DFT results

(110) H3 Pd2 surface (space group #43) by DFT (r2SCAN) -> surface energy 0.37 J/m²
(310) Ag2 S2 Se1 Si1 surface (space group #36) by r2SCAN+rVV10 (remark: perhaps lowered by a distortion) -> surface energy 0.43 J/m²
W5Mo (space group Cmmm), (110) surface by r2SCAN+rVV10 -> surface energy 4.11 J/m²
(110) Ge1 S4 Y5 surface (space group #87) by DFT (PBEsol) -> surface energy 0.99 J/m²
(100) Ge5 P6 surface (space group #11) by DFT (r2SCAN) -> surface energy 0.02 J/m²
(101) I3 Sb2 Tl1 surface (space group #12) by r2SCAN+rVV10 -> surface energy 0.16 J/m²
BiInS2 (space group P-3m1), (0001) surface by r2SCAN+rVV10 -> surface energy 0.24 J/m²
(101) Li1 Sb1 Sn1 surface (space group #129) by DFT (r2SCAN) -> surface energy 0.33 J/m²
(102) kesterite Cu2ZnSiS4 surface by DFT (r2SCAN) (remark: may be polar) -> surface energy 0.67 J/m²
(100) As2 Co1 Fe2 P4 surface (space group #14), non-spin-polarized by DFT (r2SCAN) -> surface energy 1.10 J/m²
WO3 (space group Fd-3m), (100) surface by r2SCAN+U -> surface energy 0.60 J/m²
VSbO4 (space group I41/amd), (101) surface by r2SCAN+rVV10 -> surface energy 0.22 J/m²
(201) Co1 O24 Sc3 W4 Y4 surface (space group #9), non-spin-polarized by r2SCAN+rVV10 -> surface energy 1.67 J/m²
(11-20) Hf1 Nb4 Sc1 surface (space group #164) by DFT (PBEsol) -> surface energy 2.01 J/m²
(110) half-Heusler MgAgSb surface by DFT (r2SCAN) -> surface energy 0.68 J/m²
La2RuN3 (space group Immm), (110) surface by r2SCAN+rVV10 -> surface energy 1.36 J/m²
(01-12) Co1 Ga1 surface (space group #148) by DFT (r2SCAN) -> surface energy 1.73 J/m²
(013) Ag8 Ba1 surface (space group #44) by DFT (PBEsol) -> surface energy 0.75 J/m²
(001) ordered MgHg0.5Cd0.5ZnAs2 surface (space group #110) by DFT (r2SCAN) -> surface energy 0.50 J/m²
(11-26) Ba1 Cs2 O8 W2 surface (space group #166) by DFT (r2SCAN) -> surface energy 0.33 J/m²
(010) Be2 S1 Se2 Zn1 surface (space group #44) by DFT (r2SCAN) -> surface energy 0.53 J/m²
(301) In2 Li2 Pd5 surface (space group #123) by DFT (r2SCAN) -> surface energy 1.07 J/m²
(100) Ga8 Mg3 S6 Se9 surface (space group #1) by DFT (r2SCAN) -> surface energy 0.53 J/m²
(112) Ge1 Hg1 S4 Zn1 surface (space group #82) by DFT (r2SCAN) -> surface energy 0.51 J/m²